EuMnI4 (P2/m) was studied in r²SCAN+U+rVV10 shifted to the HSE06 gap, where its refractive index nearly perpendicular to (100) at a wavelength of 589 nm equals 2.00, its RI at 589 nm (3° from the c axis) equals 2.12 and its refractive index along the b axis at 589 nm equals 2.13. KNa2Ag2Br5 (C2/m) was studied in r²SCAN+rVV10 shifted to the HSE06 gap, where its RI at 589 nm (vibration direction 7° from a) equals 1.88, its refractive index along the b axis at 589 nm equals 1.91 and its refractive index at 589 nm approximately along c* equals 1.91. C11H16N2O6Zn (P1) was studied in r²SCAN+rVV10 shifted to the HSE06 gap, where its index of refraction at 589 nm along a principal axis tilted 10° from b equals 1.55, its RI at 589 nm (16° from the c axis) equals 1.71 and its RI at 589 nm (vibration direction 43° from a) equals 1.77. Within r²SCAN shifted to the HSE06 gap, RbTl(SO4)2 (R32) is found to have a refractive index for 589 nm light polarised normal to the c axis of 1.71 and a refractive index along the c axis at 589 nm of 1.78. KH5 (Imm2) was studied in r²SCAN shifted to the HSE06 gap, where its refractive index at 589 nm for light polarized along a equals 1.66, its refractive index along the b axis at 589 nm equals 1.52 and its refractive index along the c axis at 589 nm equals 1.71. MnInAlS4 (I-4) was studied in r²SCAN shifted to the HSE06 gap, where its refractive index for 589 nm light polarised normal to the c axis equals 2.35 and its refractive index along the c axis at 589 nm equals 2.33. Within r²SCAN shifted to the HSE06 gap, NaMgHSe (R-3m) is found to have a refractive index for 589 nm light polarised normal to the c axis of 2.01 and a refractive index along the c axis at 589 nm of 1.96. PaI4Cl (I4/m) was studied in r²SCAN shifted to the HSE06 gap with spin–orbit coupling, where its refractive index for 589 nm light polarised normal to the c axis equals 2.65 and its refractive index along the c axis at 589 nm equals 2.18. Within r²SCAN+rVV10 shifted to the HSE06 gap, LiPd2S3 (R-3m) is found to have a refractive index for 589 nm light polarised normal to the c axis of 4.86 and a refractive index along the c axis at 589 nm of 3.36. Within r²SCAN+rVV10 shifted to the HSE06 gap, TlAgTcBr6 (P312) is found to have a refractive index for 589 nm light polarised normal to the c axis of 2.68 and a refractive index along the c axis at 589 nm of 2.58. Within r²SCAN+U shifted to the HSE06 gap, orthorhombic perovskite SrUO3 is found to have a refractive index at 589 nm for light polarized along a of 2.07, a refractive index along the b axis at 589 nm of 2.05 and a refractive index along the c axis at 589 nm of 2.08. Within r²SCAN shifted to the HSE06 gap, Ba(O2)2 (P21/c) is found to have a RI at 589 nm (vibration direction 43° from a) of 1.76, a refractive index along the b axis at 589 nm of 1.91 and a RI at 589 nm (28° from the c axis) of 2.09.